First-principles data

When YScRuAg in P4mm is calculated with GGA-PBEsol, the N(E) within ~0.2 eV of EF is 0.612 states/eV per atom, the G_VRH is 40.87 GPa, the aggregate Young's modulus Y (VRH) is 108.0 GPa, the C11 is 181.7 GPa, the C12 is 59.63 GPa and the C13 is 75.38 GPa.

When a (110)-oriented surface of cubic HfPdAgIn in No. 216 (9.3 Å thick layer) is calculated with r²SCAN, the N(E) within ~0.2 eV of EF is 0.640 states/eV per atom.

We ran DFT-LDA on a (001)-oriented surface of monoclinic SrFeN2 in No. 14 (12.3 Å thick layer) and found that its N(E) within ~0.2 eV of EF is 0.544 states/eV per atom.

We ran HISS+SOC on a (11-20) film of SrPtAs (ca. 11 Å thick, in the ordered crystal's own setting) and found that its N(E) within ~0.2 eV of EF is 0.275 states/eV per atom.

When a (110)-oriented surface of tetragonal MgVRu2 in No. 123 (4.2 Å thick layer) is calculated with r²SCAN, the N(E) within ~0.2 eV of EF is 1.009 states/eV per atom.

When a (100) film of ZrAu2 (≈7 Å thick, Au → Cu substitution at the outermost Au sites) is calculated with HSE, the N(E) within ~0.2 eV of EF is 0.378 states/eV per atom, the spin polarization near the Fermi level is 45.29 % and the largest local magnetic moment (spin contribution) is 0.597 μ_B.

When Mg3Hf2 in R-3m is calculated with DFT-LDA, the N(E) within ~0.2 eV of EF is 0.575 states/eV per atom.

We ran DFT-LDA on CrGa2S4 in P-3m1 and found that its N(E) within ~0.2 eV of EF is 0.236 states/eV per atom, its spin polarization near the Fermi level is -84.71 % and its largest local magnetic moment (spin contribution) is 1.922 μ_B.

We ran GGA-PBEsol on a (001) film of CsF2 (about 11 Å thick, with Cl for the outermost F) (remark: doubtful: the average over energy may be far from the value at the Fermi level itself, and can even change the other way) and found that its N(E) within ~0.2 eV of EF is 1.697 states/eV per atom.

When the (11-20) surface of CaNiSi2 in P63/mmc (9.6 Å film) is calculated with r²SCAN, the N(E) within ~0.2 eV of EF is 0.398 states/eV per atom.

We ran HSE on tetragonal Ti4Ga5Sn in No. 83 and found that its N(E) within ~0.2 eV of EF is 0.297 states/eV per atom.

We ran GGA-PBEsol on a (0001)-oriented surface of trigonal Rh7Pt2 in No. 162 (19.8 Å thick layer) and found that its N(E) within ~0.2 eV of EF is 1.566 states/eV per atom.

We ran GAM on a (10-10)-oriented surface of hexagonal Mg3Rh2NiIn3 in No. 189 (19.6 Å thick layer) and found that its N(E) within ~0.2 eV of EF is 0.473 states/eV per atom.

We ran HSE on a (110)-oriented surface of tetragonal IrRh2Pt in No. 123 (3.8 Å thick layer) and found that its N(E) within ~0.2 eV of EF is 1.033 states/eV per atom.

We ran DFT-LDA on a (110)-oriented surface of cubic ScHfIrCo in No. 216 (9.0 Å thick layer) and found that its N(E) within ~0.2 eV of EF is 0.658 states/eV per atom, its spin polarization near the Fermi level is -2.78 % and its largest local magnetic moment (spin contribution) is 0.163 μ_B.

We ran r²SCAN on a (001)-oriented surface of tetragonal ordered Cd0.8Hg0.2O in No. 87 (4.7 Å thick layer) and found that its N(E) within ~0.2 eV of EF is 0.150 states/eV per atom.

When VCo5 in Cmmm is calculated with PBEsol+SOC (remark: doubtful), the N(E) within ~0.2 eV of EF is 1.215 states/eV per atom, the largest local magnetic moment (spin contribution) is 1.181 μ_B and the max. abs. orbital moment on a single atom is 0.049 μ_B.

We ran GGA-PBEsol on a (100)-oriented surface of monoclinic Ca3Cu2Al7 in No. 12 (9.0 Å thick layer) and found that its N(E) within ~0.2 eV of EF is 0.478 states/eV per atom.

When a (110)-oriented surface of cubic TaMo3 in No. 225 (13.4 Å thick layer) is calculated with r²SCAN (remark: doubtful), the N(E) within ~0.2 eV of EF is 0.622 states/eV per atom.

When hexagonal Ba2AgAuAs2 in No. 187 is calculated with r²SCAN, the N(E) within ~0.2 eV of EF is 0.022 states/eV per atom.

When a (110)-oriented surface of orthorhombic VCr3 in No. 63 (9.3 Å thick layer) is calculated with HSE, the N(E) within ~0.2 eV of EF is 0.446 states/eV per atom.

When Heusler ZrNi2Ga in No. 225 is calculated with BEEF-vdW, the N(E) within ~0.2 eV of EF is 0.816 states/eV per atom and the Fermi velocity averaged over the Fermi surface is 3.205 10⁵ m/s.

When a (110)-oriented surface of tetragonal ScZrN2 in No. 123 (4.5 Å thick layer) is calculated with GGA-PBEsol, the N(E) within ~0.2 eV of EF is 0.308 states/eV per atom.

We ran HSE on a (010) film of Au3In5Sn (parent-cubic {110} orientation, thickness of about 14 Å, with replacement of the outermost indium by aluminum) and found that its N(E) within ~0.2 eV of EF is 0.325 states/eV per atom.